compound, space group, method, remark, result
GaAg, "Pm3̄m, #221", PET-OMat-S (machine-learned potential), -, C11 37.70 GPa; C12 65.39 GPa; C44 -1.04 GPa
HfMn, P-6m2, MACE-MPA-0 (machine-learned potential), doubtful: it relaxed to a cell whose proportions differ from the given one's by over 8%, C11 122.7 GPa; C12 147.4 GPa; C13 48.03 GPa; C33 139.4 GPa; C44 45.72 GPa
Nb, Fm-3m, ADP (force field), doubtful: the cell is unstable against strain in DFT, C11 191.2 GPa; C12 255.4 GPa; C44 69.51 GPa
MgCd₂GeO₄, "P3m1, #156", MACE-MPA-0 (machine-learned potential), -, C11 99.39 GPa; C12 72.00 GPa; C13 47.32 GPa; C33 110.1 GPa; C44 2.51 GPa
CuAl, "Pm3̄m, #221", RPBE, doubtful: the cell is unstable against strain in DFT, C11 81.21 GPa; C12 114.4 GPa; C44 43.75 GPa
PbSiSb2, R3m, PET-OMat-S (machine-learned potential), -, C11 37.22 GPa; C12 43.64 GPa; C13 17.82 GPa; C33 27.08 GPa; C44 5.77 GPa
MoNi, "R3̄m, #166", DFT (PBEsol), doubtful: the cell is unstable against strain in DFT, C11 306.0 GPa; C12 299.6 GPa; C13 133.6 GPa; C33 444.6 GPa; C44 81.64 GPa
Co5Ge2Si3, P4/mmm, SevenNet-l3i5 (machine-learned potential), -, C11 211.0 GPa; C12 163.5 GPa; C13 188.0 GPa; C33 204.2 GPa; C44 -37.46 GPa
ordered Ag₂Se₀.₂₅S₀.₇₅, "Pm3̄m, #221", PET-OMat-S (machine-learned potential), -, C11 70.46 GPa; C12 71.26 GPa; C44 3.82 GPa
delafossite CuAlO2, R-3m, rigid-ion Morse (force field), -, C11 288.9 GPa; C12 107.0 GPa; C13 52.41 GPa; C33 779.7 GPa; C44 -28.67 GPa
NbMoN₂, "R3̄m, #166", PET-MAD-S 1.6 (machine-learned potential), doubtful: it relaxed to a cell whose proportions differ from the given one's by over 8%, C11 325.9 GPa; C12 232.1 GPa; C13 234.1 GPa; C33 285.3 GPa; C44 149.6 GPa
TiGe, "F4̄3m, #216", r2SCAN meta-GGA, doubtful: the cell is unstable against strain in DFT, C11 58.18 GPa; C12 70.66 GPa; C44 -3.22 GPa